Computed values

Q: What does HSE06-D3(BJ)//r2SCAN+rVV10 give for the etch step (*Si)2(*SiCl)Si• + CF4(g) → (*Si)2(*SiCl)SiF + CF3(g) (the dangling bond taking F from CF4) on (2×1)-reconstructed Si(100) surface with each dimer atom capped by a single Cl (1.18 nm² cell) (remark: its k-points omit Γ, so the gap may be too wide)?
A: The lowest unoccupied energy level of the slab relative to vacuum after the reaction step and removal of any gaseous product is -4.66 eV.